{"compound": "GaNOZn", "space_group": "P3m1", "method": "HSE06", "theoretical direct band gap [eV]": 2.64, "crystal density [g/cc]": 5.90, "energy relative to competing phases [meV/atom]": -5}
{"compound": "S₄Sn₃Sr", "space_group": "Cm", "method": "HSE06", "theoretical direct band gap [eV]": 1.74}
{"compound": "O₆PbSn₂", "space_group": "P3̄1m", "method": "HSE06", "theoretical direct band gap [eV]": 1.28}
{"compound": "orthorhombic lanthanum borate", "method": "HSE06", "theoretical direct band gap [eV]": 6.72}